gaseous Nb(NtBu)Cl3, name: (tert-butylimido)trichloroniobium by B2GP-PLYP-D3(BJ)//ωB97X-D3(BJ) (remark: not checked against measurements) → IP_vert 10.12 eV, adiabatic ionization energy 9.53 eV, vertical electron affinity (VEA) 0.84 eV, electron affinity (adiabatic) 1.45 eV, vertical detachment energy of the anion 1.87 eV
gaseous VO(OH)3, name: trihydroxooxovanadium by PBE0-D3(BJ)//ωB97X-D3(BJ) (remark: not checked against measurements) → IP_vert 11.22 eV, adiabatic ionization energy 10.96 eV, vertical electron affinity (VEA) 0.52 eV, electron affinity (adiabatic) 1.49 eV, vertical detachment energy of the anion 2.60 eV